Task: estimate the HSE result for Pt_{Al} in 2H-aluminum nitride (total magnetic moment 2 μB for q = -1 and 1 μB for q = -2).
Answer: mass-weighted displacement ΔQ between the charge states (-1/-2) 4.95 amu^½ Å and largest displacement of an atom between the charge states (-1/-2) 0.33 Å

Q: What does DD-r2SCAN give for a nearest-neighbor Va_{O}–Ga_{Al} pair in α-aluminum oxide (N↑ − N↓ equivalent to 0 μB at q = +2 and 1 μB at q = +1, higher-lying local minimum at q = +2) (remark: one charge is never the lowest (negative U))?
A: The mass-weighted displacement ΔQ between the charge states (+2/+1) is 2.80 amu^½ Å and the largest displacement of an atom between the charge states (+2/+1) is 0.29 Å.

Q: What does HSE give for a nearest-neighbor W_{In}–Sn_{Ga} pair in monoclinic IGZO (InGaZnO4) (P2/m) (ordered cation arrangement, at the In site with 6 O nearest neighbours, mean distance 2.19 Å, net magnetization 1 μB in charge state +3 and 2 μB in charge state +2) (remark: the same atoms are lower as another defect; the pair isn't bound at some charges)?
A: The mass-weighted displacement ΔQ between the charge states (+3/+2) is 2.56 amu^½ Å and the largest displacement of an atom between the charge states (+3/+2) is 0.12 Å.

Q: What does r²SCAN give for a vacancy of Si next to interstitial F in 4H-SiC (P63mc) (on the quasi-cubic site of Si, net spin 1 μB at charge -2 and 0 μB at charge -3)?
A: The mass-weighted displacement ΔQ between the charge states (-2/-3) is 1.08 amu^½ Å and the largest displacement of an atom between the charge states (-2/-3) is 0.19 Å.

Task: estimate the HSE result for a nearest-neighbor H_{i}–O_{N} pair in wurtzite gallium nitride (P63mc) (N↑ − N↓ equivalent to 1 μB at q = +1 and 0 μB at q = 0, higher-lying local minimum at q = 0) (remark: one charge is never the lowest (negative U); the pair isn't bound at some charges).
Answer: mass-weighted displacement ΔQ between the charge states (+1/0) 2.46 amu^½ Å and largest displacement of an atom between the charge states (+1/0) 0.52 Å

Task: estimate the HISS result for a nearest-neighbor Zr_{Si}–Zr_{Si} pair in alpha-quartz silica (N↑ − N↓ equivalent to 0 μB at q = 0 and 1 μB at q = -1, higher-lying local minimum at q = -1) (remark: the same atoms are lower as another defect; the pair isn't bound at some charges).
Answer: mass-weighted displacement ΔQ between the charge states (0/-1) 7.68 amu^½ Å and largest displacement of an atom between the charge states (0/-1) 0.66 Å

Task: estimate the HSE result for a nearest-neighbor Va_{Ga}–N_{O} pair in beta-gallium(III) oxide (Ga site: 4-fold O coordination, mean distance 1.84 Å, O site: 3-fold Ga coordination, mean distance 1.91 Å, net moment 1 μB (q = +3) and 0 μB (q = +2), metastable geometry for q = +2) (remark: one charge is never the lowest (negative U); the same atoms are lower as another defect; it has rearranged away from the named sites).
Answer: mass-weighted displacement ΔQ between the charge states (+3/+2) 2.73 amu^½ Å and largest displacement of an atom between the charge states (+3/+2) 0.19 Å

Task: estimate the HSE result for W_{Hf} in o-hafnia (Pca21) (total magnetic moment 1 μB for q = +1 and 2 μB for q = 0).
Answer: mass-weighted displacement ΔQ between the charge states (+1/0) 1.67 amu^½ Å and largest displacement of an atom between the charge states (+1/0) 0.10 Å